DFT results

Q: What does r2SCAN+rVV10 give for Y₆CrGe₂S₁₄ (space group P1)?
A: The CBM effective mass is 2.75 m₀.

Task: estimate the r2SCANh result for ZnSn₂O₅ (space group Cmcm).
Answer: total magnetic moment per atom 0.00 μB per atom

Q: What does DFT-HSE06 give for ZnAlPSe (space group R3m)?
A: The calculated bandgap energy is 2.93 eV.

Task: estimate the DFT-r2SCAN result for YCu₂P₂(10-13) surface (space group P-3m1).
Answer: E_surf 0.89 J m⁻²

Q: What does DFT-r2SCAN give for Er2CoAl4Ge2 (space group I4/mmm)?
A: The G-modulus is 74 GPa and the Young's modulus (Y) is 178 GPa.

Task: estimate the r2SCAN+rVV10 result for Sc4Mg3 (space group I4/mmm).
Answer: weighted surface energy of the Wulff shape 1.23 J m⁻², Wulff area fraction of the main facet family 27 %, degree of flatness of the equilibrium particle shape 1.058, Wulff shape elongation 1, Wadell sphericity of the Wulff polyhedron 0.95 and nanoparticle formation energy (size 5 nm) 0.202 eV per atom

Q: What does DFT-r2SCAN give for CsTlO₂ (space group P6₃/mmc)?
A: The separation between the STH level and the top of the valence band is 0.77 eV and the stabilisation energy of the self-trapped hole relative to the delocalised hole is 0.23 eV.

Q: What does HSE06 with spin-orbit coupling where it matters, averaged at 300 K, over all directions give for K₂TaNiSe₄ (space group C2/c) (carriers: holes) (remark: without spin-orbit coupling)?
A: The HSE06 mean hole effective mass m_h* is 3.58 m₀.

Q: What does DFT-HSE06 give for spinel ZnSc₂O₄?
A: The calculated bandgap energy is 4.88 eV.

Q: What does r2SCAN+rVV10 give for Tl₂PbS₂ (space group R-3m)?
A: The calculated bandgap energy is 0.27 eV.

Task: estimate the DFT-r2SCAN result for Cuᵢ in Ni₃B (space group Pnma) (remark: with one B atom pushed out of its site, with the framework broken).
Answer: binding energy (BE) of one additional Cu atom -2.91 eV

Task: estimate the r2SCAN+rVV10 result for the (100) surface of tetragonal TlInSe2 (space group I4/mcm).
Answer: E_surf 0.34 J m⁻²